Simulation summary

DD-PBE0 gives hydrogen interstitial defect in amorphous In-Ga-Zn oxide of metal composition In:Ga:Zn = 1:1:2 (remark: a learned potential made the glass; not checked against measurements) a standard deviation over samples of the transition level (+1/-1, between each charge's most stable site, counting only the hydride at -1) of 0.13 eV.

HSE06 gives interstitial H in amorphous InGaZnO4 (remark: a learned potential made the glass; not checked against measurements; the RPA puts such levels lower in energy) a standard deviation over samples of the transition level (+1/-1, between each charge's most stable site, counting only the hydride at -1) of 0.08 eV.

HSE06 (relaxed in HSE06) predicts that interstitial H in amorphous In-Ga-Zn oxide (In:Ga:Zn = 3:1:2) (remark: a learned potential made the glass; not checked against measurements; the RPA puts such levels lower in energy; some of its traps are shallow in r2SCAN, and may ionise in a larger cell) has a standard deviation over samples of the transition level (+1/-1, between each charge's most stable site) of 0.15 eV.

HSE06 (relaxed in HSE06) gives hydrogen interstitial defect in amorphous In-Ga-Zn oxide of metal composition In:Ga:Zn = 3:1:1 (remark: a learned potential made the glass; not checked against measurements; the RPA puts such levels lower in energy; some of its traps are shallow in r2SCAN, and may ionise in a larger cell) a standard deviation over samples of the transition level (+1/-1, between each charge's most stable site) of 0.11 eV.